Simulation summary

| Formula | Space group | Case | Theory | Result |
|---|---|---|---|---|
| clinopyroxene NaScGe2O6 | - | valence-band holes | HSE06+SOC | Seebeck coefficient at 600 K (doping 1e+18 per cm³) 783 μV/K; Seebeck coefficient at 600 K (doping 1e+19 per cm³) 585 μV/K; Seebeck coefficient at 600 K (doping 1e+20 per cm³) 388 μV/K; Seebeck coefficient at 600 K (doping 1e+21 per cm³) 201 μV/K |
| GaSiS<sub>3</sub> | P-31m | 600 K | r2SCAN+rVV10 | median speed (heat carriers along the worst direction) 2.3 km/s; median lifetime (heat carriers along the worst direction) 18 ps |
| CsK<sub>2</sub>Sc(PO<sub>4</sub>)<sub>2</sub> | P-3m1 | - | DFT (r2SCAN) | calculated band gap 4.76 eV |
| Zn<sub>2</sub>SeS | R3m | S 2p photoelectron line, reference: 2H-TaS2, in space group 194 | DFT (r2SCAN) | binding energy from the valence band top 161.36 eV; binding energy shift 0.55 eV; initial state part of the shift -0.14 eV; screening part of the shift 0.68 eV |